[r2SCAN+rVV10] 6-atom Cu cluster on TiN(111) capped by 1 ML NH occupying the N sites of the following layer, lowest-energy flat-lying configuration (remark: the flat form may be barely stable, or a saddle; an idealized termination): shortest Cu-Cu bond length in the cluster = 2.31 Å, shortest bond length to surface N = 1.99 Å, net atomic charge summed over the cluster, Bader method = 1.98 e, net Hirshfeld spin moment of the cluster = 0.0 μB, E_adh (vs. isolated cluster at its as-adsorbed geometry, positive if bound) = 3.08 eV